First-principles data

Crystal	Space group	Functional	Remark	Formation energy [eV/atom]
Li2GaAlO4	C2/m	DFT-LDA	doubtful: it includes the strain energy of another functional's geometry	-2.72
orthorhombic K3AuGe4	Pmmn, orthorhombic	PET-MAD-S 1.6 (machine-learned potential)	-	-0.31